B-Nb2O5 [C2/c], interstitial Zn, with the pure elements as reservoirs; rev-vdW-DF2 with HSE06 band edges (remark: a lower state may be missing; not checked against measurements); defect formation energy E^f for a mid-gap Fermi level: -1.99 eV; preferred defect charge q with the electron chemical potential at mid-gap: 2 e